Computed values

ligand exchange [PtCl(OH)3(H2O)2] + Cl⁻ + H⁺ ⇌ [PtCl2(OH)2(H2O)2] + H2O in water by PBE0-D3(BJ)/SMD//B3LYP-D4 with 12 explicit outer waters (remark: not checked against measurements, and ωB97M-V/SMD's mean absolute error on binding constants is 1.8 log units) => log K at 25 °C 1.6
amorphous TiO2 with 4.1 OH/nm², reaction O-H* + Ru(tmm)(CO)3 → O-Ru(CO)3(tmm·H)* (Ru(tmm)(CO)3 = tricarbonyl(trimethylenemethane)ruthenium) at a full inhibitor layer of (dimethylamino)trimethylsilane (bound by SiMe3(NMe2) + H* → SiC3H9* + C2H7N; 3.4 per nm²), less one molecule per cell,, 1.46 nm² supercell by HSE06-D3(BJ)//r2SCAN+rVV10 (remark: not checked against measurements; one patch of a glass that a learned potential made) => ΔE‡ relative to the separated reactants 0.19 eV, energy barrier with respect to the adsorbed state 0.86 eV, inhibitor-induced shift in transition-state energy (inhibited minus uninhibited surface, each at its best site) -0.03 eV, reaction energy from the separated reactants to the adsorbed products -0.81 eV
an O vacancy with added N near the interface of amorphous Al2O3 on amorphous InGaZn4O7, 0.7 Å into the amorphous Al2O3 from interface 1 by r²SCAN (remark: one site in one model; includes a wider rearrangement of the stack; a lower structure may be missing; not checked against measurements) => passivation energy with respect to molecular N2 for E_F at midgap of amorphous InGaZn4O7 (exothermic < 0) 2.24 eV, reaction energy of passivation by NH3 with release of 3/2 H2, Fermi level at midgap of amorphous InGaZn4O7 (negative = exothermic) 3.23 eV
CH3OH dissociation into CH3 and OH on the Ni-terminated (100) surface of δ-Ni2Si (lattice axes b < a < c) by r2SCAN+rVV10//rev-vdW-DF2 (remark: the same calculation in rev-vdW-DF2 missed its lab check) => transition-state energy relative to the adsorbed reactant 1.39 eV, transition-state energy referenced to the vapor-phase reactant 0.39 eV
amorphous Al2O3 with 7.2 OH/nm², reaction [C8H17S]* + MoO2Cl2 → Cl* + [C8H17S]MoO2Cl at a full inhibitor layer of 1-octanethiol (bound by OctSH + OH* → C8H17S* + H2O; 4.5 per nm²), less one molecule per cell,, 1.11 nm² surface unit cell, gas-phase pressure of 10 Pa by transition-state theory on HSE06-D3(BJ)//r2SCAN+rVV10 (remark: not checked against measurements; from a constrained structure, not a true saddle; one patch of a glass that a learned potential made; the slab has a lower form; the true top may be higher; with estimated vibrations) => log10(r_net / s⁻¹) per site at 250 °C, competing reactions neglected 2.6, log10(r_net / s⁻¹) per site at 400 °C, competing reactions neglected 3.2, log10(r_net / s⁻¹) per site at 550 °C, competing reactions neglected 3.0
the gas-phase dissociative ionization e⁻ + ZnEt(OSiH3) → Zn(OSiH3) + C2H5⁺ + 2 e⁻ by CCSD(T)//ωB97X-D3(BJ) (remark: not checked against measurements) => thermochemical threshold at 0 K 11.23 eV
InGaZnO4 in a low-density amorphous state at 5.53 g/cm³, O atom (neighbours Ga at 1.86 Å (which has 4 O), Zn at 1.88 Å (4 O), Zn at 1.98 Å (4 O)), melt-quench model no. 5, without defects by HSE06 ΔSCF on r2SCAN geometries (remark: not checked against measurements; a learned potential made the glass) => oxygen 1s core-level binding energy minus its mean value in the film without defects -0.19 eV
porous OSG (SiCOH) with CH3/Si = 2/3 (Si27C18O45H54 cell), reaction Si-O + H2 → Si-H + H-O of one molecule with one Si-O bond, one typical bond, r = 1.61 Å, θ(Si–O–Si) = 143°, nearest neighbors of attacked Si: 4 O, of leaving O: 2 Si by r2SCAN+rVV10 (remark: this method missed its lab check on reaction energies; the glass is a bond-switching model) => ΔG of reaction at 25 °C, 1 bar per gas 1.74 eV, ΔG of reaction at 400 °C, 1 bar per gas 2.17 eV, ΔG of reaction at 900 °C, 1 bar per gas 2.74 eV